Zn2STe (P-4m2, tetragonal) by DFT-PBEsol => hole mass (harmonic mean over directions) 0.231 m_e